tetragonal Ag2CuAl (space group I-4m2, no. 119) by r2SCAN+D3(BJ) (remark: doubtful: it includes the strain energy of another functional's geometry) → energy of formation -0.02 eV per atom
orthorhombic ordered Si1.5Ge0.5Ga (space group F222, no. 22) by DFT-PBE → energy of formation 0.23 eV per atom
orthorhombic B3Sb2As (space group Imm2, no. 44) by rev-vdW-DF2 → energy of formation 0.32 eV per atom
monoclinic Zr2TaMoC4 (space group C2/m, no. 12) by DFT-PBE → energy of formation -0.65 eV per atom
trigonal HfSiC2 (space group P3m1, no. 156) by AM05 (remark: doubtful: it includes the strain energy of another functional's geometry) → energy of formation -0.05 eV per atom
monoclinic Sr4RhTaO8 (space group C2/m, no. 12) by DFT-r2SCAN (remark: doubtful: it includes the strain energy of another functional's geometry) → energy of formation -2.83 eV per atom
cubic CoV2 (space group Fm-3m, no. 225) by PET-OMat-S (machine-learned potential) → energy of formation 0.35 eV per atom
CdGeO2 (space group Pnma) by DFT (LDA) (remark: doubtful: it includes the strain energy of another functional's geometry) → energy of formation -1.18 eV per atom
orthorhombic ordered HgSe0.5Te0.5 (space group Pmc21, no. 26) by DFT (LDA) (remark: doubtful: it includes the strain energy of another functional's geometry) → energy of formation -0.17 eV per atom